Calculated properties

NaLi2MnH6 (R3) / r2SCAN / number of 3d electrons per manganese atom in filled states: 5.8 / VBM-referenced center of mass of the occupied Mn 3d partial DOS: -2.69 eV / number of 1s electrons per hydrogen atom in filled states: 1.4 / VBM-referenced center of mass of the occupied H 1s partial DOS: -4.35 eV
Y-Zn-Ga compound Y<sub>6</sub>ZnGa<sub>2</sub> (Immm, #71) / r2SCAN / real part of the dielectric constant at a wavelength of 633 nm: -0.45 / imaginary permittivity ε″ at 633 nm: 16
Y6Sn2TeSe3 (C2/m) / r2SCAN+rVV10 / bare Drude plasma energy: 3.48 eV / lowest of the three principal unscreened plasma energies: 3.11 eV / first (lowest) plasmon energy: 15.34 eV / solar absorptivity of the opaque material: 59 % / daylight transmittance of a 10 nm film: 41 % / hyperbolic spectral bandwidth Δ(ħω): 0.00 eV
Ca-Mg-Zn compound Ca<sub>3</sub>Mg<sub>4</sub>Zn<sub>4</sub> (Immm, #71) / r2SCAN (remark: metallic, and in good metals electrons carry most of the heat) / bulk-to-shear modulus ratio: 2.38 / P-wave velocity V<sub>P</sub>: 4.48 km s⁻¹ / transverse sound velocity: 2.32 km s⁻¹ / Debye-averaged speed of sound: 2.60 km s⁻¹ / Θ<sub>D</sub>: 270 K / minimum lattice thermal conductivity: 0.62 W/(m·K)
Y<sub>2</sub>TiPt<sub>4</sub>Ge<sub>3</sub> (yttrium titanium platinum germanide) (P-4m2, #115) / r2SCAN / yttrium electric field gradient (V<sub>zz</sub>): -3.86 ×10²¹ V/m² / yttrium electric field gradient (EFG) asymmetry parameter: 0.37 / titanium electric field gradient (V<sub>zz</sub>): -1.14 ×10²¹ V/m² / titanium electric field gradient (EFG) asymmetry parameter: 0.00 / Ti quadrupolar coupling constant C<sub>Q</sub> (absolute value): 6.83 MHz / highest Ti NQR frequency: 1.46 MHz
Ba-Pt-Bi compound Ba<sub>3</sub>PtBi<sub>3</sub> (C2/m, #12) / r2SCAN+rVV10 / number of 5p electrons per barium atom in filled states: 6.0 / barium 5p band centre (filled states only, Fermi level at zero): -13.80 eV / number of 5d electrons per platinum atom in filled states: 9.2 / platinum 5d band centre (filled states only, Fermi level at zero): -2.82 eV / number of 6s electrons per bismuth atom in filled states: 1.8 / bismuth 6s band centre (filled states only, Fermi level at zero): -10.46 eV
Sr<sub>3</sub>P<sub>3</sub>N<sub>7</sub> (P2/c, #13) / r2SCAN / electron effective mass m<sub>e</sub>* at 7° from the (001) normal: 1.5 m_0 / m<sub>e</sub>* along b: 1.9 m_0 / effective mass m<sub>n</sub>* for electrons 7° away from the a axis: 2.3 m_0
Y<sub>8</sub>GeTe<sub>3</sub>S<sub>3</sub> (R-3m, #166) / r2SCAN+rVV10 / ρλ along the worst axis: 76.7 ×10⁻¹⁶ Ω m²
CsTcF8 (P4/nmm) / r2SCAN / d<sub>NN</sub>(Tc–F): 1.89 Å / d<sub>NN</sub>(Cs–F): 3.15 Å
C<sub>5</sub>H<sub>9</sub>N<sub>9</sub>O<sub>2</sub>S (P-1, #2) / r2SCAN+rVV10 / elastic modulus c<sub>44</sub>: 11.9 GPa / elastic modulus c<sub>55</sub>: 10.5 GPa / elastic modulus c<sub>66</sub>: 14.5 GPa / elastic modulus c<sub>14</sub>: -3.8 GPa / elastic modulus c<sub>15</sub>: 1.9 GPa / elastic modulus c<sub>16</sub>: -7.1 GPa
ScAlCO (R-3m, #166) / r2SCAN with spin–orbit coupling / SOC-induced valence-band spin splitting: 0.00 meV / valence-band spin-splitting strength α<sub>v</sub>: 0.00 eV Å / conduction-band spin splitting: 0.00 meV / conduction-band spin-splitting coefficient α: 0.00 eV Å
Y-Rh-Ag compound YRhAg<sub>2</sub> (I4/mmm, #139) / r2SCAN (remark: metallic, and in good metals electrons carry most of the heat) / bulk-to-shear modulus ratio: 2.70 / P-wave velocity V<sub>P</sub>: 4.26 km s⁻¹ / transverse sound velocity: 2.12 km s⁻¹ / Debye-averaged speed of sound: 2.38 km s⁻¹ / Θ<sub>D</sub>: 269 K / minimum lattice thermal conductivity: 0.68 W/(m·K)
CsP7 (Pbcm) / HSE06 / calculated smallest direct gap: 1.90 eV / calculated band gap in the presence of spin-orbit coupling: 1.90 eV
Ti2V2Rh (I4/mmm) / r2SCAN / mean Bader basin volume V<sub>Bader</sub> of Ti: 10.9 Å^3 / mean Bader basin volume V<sub>Bader</sub> of V: 14.9 Å^3 / mean Bader basin volume V<sub>Bader</sub> of Rh: 21.2 Å^3
K<sub>4</sub>U<sub>5</sub>O<sub>15</sub>(TeO<sub>3</sub>)<sub>2</sub> (P-1, #2) / r2SCAN / elastic modulus c<sub>44</sub>: 32.6 GPa / elastic modulus c<sub>55</sub>: 29.3 GPa / elastic modulus c<sub>66</sub>: 29.0 GPa / elastic modulus c<sub>14</sub>: 8.4 GPa / elastic modulus c<sub>15</sub>: 10.3 GPa / elastic modulus c<sub>16</sub>: -1.9 GPa
Ba<sub>3</sub>AgSb<sub>2</sub>O<sub>9</sub> (P-3m1, #164) / r2SCAN / maximum sphere-projected spin moment: 0.45 Bohr magnetons